{"formula": "Ta2NbPt3Al6", "sg": "Cmmm, orthorhombic", "xc": "GGA-PBEsol", "formation energy [eV/atom]": -0.61}
{"formula": "CaBa2Br6", "sg": "R-3m", "xc": "r2SCAN meta-GGA", "remark": "doubtful: it includes the strain energy of another functional's geometry", "formation energy [eV/atom]": -2.47}
{"formula": "MAX-phase Zr2GaC", "xc": "MS0", "formation energy [eV/atom]": -0.79}
{"formula": "NbV3Fe4Sb4", "sg": "P-43m, cubic", "xc": "r2SCAN meta-GGA", "formation energy [eV/atom]": -0.13}
{"formula": "NaAgH3", "sg": "I4/mmm, tetragonal", "xc": "RPA@r2SCAN", "remark": "doubtful: it includes the strain energy of another functional's geometry", "formation energy [eV/atom]": 0.13}
{"formula": "LiZn2GaS4", "sg": "I-42m, tetragonal", "xc": "GGA-PBEsol", "formation energy [eV/atom]": -0.94}
{"formula": "Cs2Al2P2S", "sg": "C2/m, monoclinic", "xc": "LAK", "remark": "doubtful: it includes the strain energy of another functional's geometry", "formation energy [eV/atom]": -0.97}
{"formula": "HfZr2ScGa4Sb4", "sg": "Imm2, orthorhombic", "xc": "rSCAN", "remark": "doubtful: it includes the strain energy of another functional's geometry", "formation energy [eV/atom]": -0.48}
{"formula": "CaTaIr2Al", "sg": "I-4m2, tetragonal", "xc": "DFT-LDA", "formation energy [eV/atom]": -0.63}
{"formula": "LiCuAl2Se4", "sg": "I-42m, tetragonal", "xc": "GGA-PBEsol", "formation energy [eV/atom]": -0.81}
{"formula": "BaSnO3", "sg": "Imma, orthorhombic", "xc": "vdW-DF-cx", "formation energy [eV/atom]": -2.47}
{"formula": "Hf2SiP3", "sg": "P-4m2, tetragonal", "xc": "GGA-PBEsol", "formation energy [eV/atom]": -0.97}
{"formula": "Nb3RuCN2", "sg": "Immm, orthorhombic", "xc": "MACE-MPA-0 (machine-learned potential)", "formation energy [eV/atom]": -0.62}
{"formula": "Ti2GeO6", "sg": "P-31m, trigonal", "xc": "HSE06 hybrid DFT", "formation energy [eV/atom]": -2.56}
{"formula": "Cs2PbZn2Se4", "sg": "C2/m, monoclinic", "xc": "MACE-MPA-0+D3(BJ) (machine-learned potential)", "formation energy [eV/atom]": -0.89}
{"formula": "ordered Ga0.75Al0.25Sb", "sg": "Amm2, orthorhombic", "xc": "GGA-PBEsol", "formation energy [eV/atom]": -0.12}
{"formula": "ordered Cd0.25Hg0.75Se0.5S0.25Te0.25", "sg": "Cm, monoclinic", "xc": "PET-OMAD-S (machine-learned potential)", "formation energy [eV/atom]": -0.25}
{"formula": "HfSnSe", "sg": "P4/nmm, tetragonal", "xc": "PET-OMAD-S (machine-learned potential)", "formation energy [eV/atom]": -0.76}
{"formula": "chalcopyrite CuAlS2", "xc": "PET-OMat-S+D3(BJ) (machine-learned potential)", "formation energy [eV/atom]": -0.88}
{"formula": "ZnZr2N", "sg": "R3m, rhombohedral", "xc": "optB86b-vdW", "remark": "doubtful: it includes the strain energy of another functional's geometry", "formation energy [eV/atom]": -1.06}
{"formula": "WHfZrO6", "sg": "P312", "xc": "DFT-LDA", "formation energy [eV/atom]": -3.09}
{"formula": "Cs2Cd2OSe2", "sg": "C2/m, monoclinic", "xc": "r2SCAN+D3(BJ)", "formation energy [eV/atom]": -1.21}
{"formula": "Cs2GeP2", "sg": "Ibam, orthorhombic", "xc": "PBEsol+D3", "formation energy [eV/atom]": -0.52}
{"formula": "CsHgBiBr3Cl3", "sg": "P1, triclinic", "xc": "r2SCAN+D4", "remark": "doubtful: it includes the strain energy of another functional's geometry", "formation energy [eV/atom]": -1.26}